KGdBeSe₃ in Cmcm, orthorhombic
functional: r2SCAN+rVV10
formation energy: -1.60 eV/atom

SmPN₃ in C2/c, monoclinic
functional: DFT (r2SCAN)
formation energy: -1.01 eV/atom

SrGaAl in P4/nmm, tetragonal
functional: DFT (r2SCAN)
formation energy: -0.46 eV/atom

Ga₂SbS₄ in I4/m, tetragonal
functional: r2SCAN+rVV10
formation energy: -0.56 eV/atom